Calculated properties

We ran r²SCAN shifted to the HSE06 gap on TlCr3S5 [C2/m] and found that its static refractive index n(0) is 2.95, its optical permittivity ε_opt is 8.68, its refractive index at 589 nm is 3.37, its long-wavelength Δn is 0.135, its optical birefringence at 589 nm is 0.237 and its absorption threshold for vertical transitions at α = 1 μm⁻¹ is 2.37 eV.
We ran r²SCAN shifted to the HSE06 gap on Bi2MgTiO6 [P4mm] and found that its static refractive index n(0) is 2.34, its optical permittivity ε_opt is 5.49, its refractive index at 589 nm is 2.45, its long-wavelength Δn is 0.153, its optical birefringence at 589 nm is 0.193 and its absorption threshold for vertical transitions at α = 1 μm⁻¹ is 3.40 eV.